Calculated properties

When monoclinic Hg3Cd3Mg4S2Se8 (Pm, no. 6) is calculated with HSE06 (remark: doubtful: it includes the strain energy of another functional's geometry), the energy of mixing from Mg2Cd3SSe4 and Mg2Hg3SSe4 in the R3m structure is 0.577 meV/atom.